{"formula": "Ti₃WAl₂", "sg": "P4/mmm", "case": "neutral W vacancy, 24-atom cell, μi = μi(pure element)", "xc": "PBEsol", "formation energy [eV]": 2.47}
{"formula": "Sn3Ge11Si2", "sg": "P3m1", "case": "neutral Ge vacancy (site 6 of 11), 48-atom cell, from the pure elements", "xc": "PET-OMat-S (machine-learned potential)", "formation energy [eV]": 1.43}
{"formula": "LaIn₂BiSe₄", "sg": "P2/m", "case": "neutral In vacancy (site 2 of 2), 32-atom cell, μi = μi(pure element)", "xc": "PET-OMat-S (machine-learned potential)", "formation energy [eV]": 0.38}
{"formula": "Hf₃ZrN", "sg": "Pm3̄m", "case": "neutral Zr vacancy, 35-atom cell, μi = μi(pure element)", "xc": "SevenNet-0 (machine-learned potential)", "formation energy [eV]": 0.67}
{"formula": "NiNb₂S₆", "sg": "C2/m", "case": "neutral Nb vacancy, 27-atom cell, μi = μi(pure element)", "xc": "MACE-MPA-0 (machine-learned potential)", "remark": "doubtful: it includes the strain energy of another functional's geometry", "formation energy [eV]": 5.11}
{"formula": "SrCuBiS₃", "sg": "Cmcm", "case": "neutral Bi vacancy, 36-atom cell, μi = μi(pure element)", "xc": "PBEsol", "remark": "doubtful", "formation energy [eV]": 2.87}
{"formula": "Pt2GaSi", "sg": "P21/m", "case": "neutral Ga-on-Si antisite, 32-atom cell, from the pure elements", "xc": "PET-MAD-S 1.6 (machine-learned potential)", "formation energy [eV]": 0.01}
{"formula": "SnGe₆Se₃Te₄", "sg": "Cm", "case": "neutral Ge-on-Se antisite (site 1 of 3), 56-atom cell, μi = μi(pure element)", "xc": "PBEsol", "formation energy [eV]": 1.41}
{"formula": "GST124", "sg": "Pbam", "case": "neutral Sb-on-Ge antisite, 28-atom cell, μi = μi(pure element)", "xc": "SOGGA", "remark": "doubtful: it includes the strain energy of another functional's geometry", "formation energy [eV]": 0.06}
{"formula": "Pt₃TeS₂Se₃", "sg": "P3m1", "case": "neutral S vacancy (site 1 of 2), 36-atom cell, μi = μi(pure element)", "xc": "r²SCAN+D3(BJ)", "formation energy [eV]": 2.24}
{"formula": "MgAuF₅", "sg": "P1̄", "case": "neutral F vacancy (site 1 of 3), 28-atom cell, μi = μi(pure element)", "xc": "r2SCAN", "remark": "doubtful: it includes the strain energy of another functional's geometry", "formation energy [eV]": 3.35}
{"formula": "HfTiN₂", "sg": "P6₃/mmc", "case": "neutral Hf vacancy, 32-atom cell, μi = μi(pure element)", "xc": "PET-OMat-S (machine-learned potential)", "formation energy [eV]": 3.23}
{"formula": "WGeAs", "sg": "C2/m", "case": "neutral Ge vacancy, 36-atom cell, μi = μi(pure element)", "xc": "HSE06", "remark": "doubtful: it includes the strain energy of another functional's geometry", "formation energy [eV]": 3.48}
{"formula": "Ti₂PtPd", "sg": "Cmmm", "case": "neutral O in an interstitial position, 32-atom cell, μi = μi(pure element)", "xc": "TM", "remark": "doubtful: it includes the strain energy of another functional's geometry", "formation energy [eV]": -3.20}
{"formula": "Pt₃Pd₁₃", "sg": "Amm2", "case": "neutral Pd vacancy (site 7 of 7), 32-site supercell, μ_Pt at the Pt-rich limit", "xc": "HSE06", "remark": "doubtful: it includes the strain energy of another functional's geometry", "formation energy [eV]": 1.07}
{"formula": "La₃CuAl₃Si₂", "sg": "P31m", "case": "neutral Al vacancy, 27-atom cell, μi = μi(pure element)", "xc": "PET-MAD-S 1.6 (machine-learned potential)", "formation energy [eV]": 1.07}
{"formula": "Ta₂NbRu", "sg": "Fm3̄m", "case": "neutral Nb vacancy, 32-atom cell, μi = μi(pure element)", "xc": "r2SCAN", "formation energy [eV]": 1.78}
{"formula": "RbCa₂Cl₅", "sg": "Immm", "case": "neutral Cu in an interstitial position, 32-atom cell, μi = μi(pure element)", "xc": "AM05", "remark": "doubtful: it includes the strain energy of another functional's geometry", "formation energy [eV]": 3.69}
{"formula": "Pd₉AuSn₂", "sg": "P4/mmm", "case": "neutral Sn vacancy, 24-atom cell, μi = μi(pure element)", "xc": "SevenNet-l3i5 (machine-learned potential)", "formation energy [eV]": 3.04}
{"formula": "Mg4LaGa3", "sg": "P4/mmm", "case": "neutral Ga vacancy (8-fold site), 32-atom cell, from the pure elements", "xc": "OFR2", "remark": "doubtful: it includes the strain energy of another functional's geometry", "formation energy [eV]": 1.39}
{"formula": "Nb₂Pt₃S₆Se₄", "sg": "P3m1", "case": "neutral S vacancy (site 3 of 6), 45-atom cell, μi = μi(pure element)", "xc": "r²SCAN+D3(BJ)", "formation energy [eV]": 2.16}
{"formula": "InGa₅P₃As₃", "sg": "Pmm2", "case": "neutral O in an interstitial position, 24-atom cell, μi = μi(pure element)", "xc": "HSE06", "remark": "doubtful: it includes the strain energy of another functional's geometry", "formation energy [eV]": -1.27}
{"formula": "Ge₅Si₃C₆", "sg": "P1", "case": "neutral Si-on-C antisite (site 4 of 6), 28-atom cell, μi = μi(pure element)", "xc": "r²SCAN+D3(BJ)-ATM", "formation energy [eV]": 1.69}
{"formula": "BaPtSn₃", "sg": "I4mm", "case": "neutral Pt-on-Sn antisite (9-fold site), 25-atom cell, μi = μi(pure element)", "xc": "HSE06", "remark": "doubtful: it includes the strain energy of another functional's geometry", "formation energy [eV]": -0.17}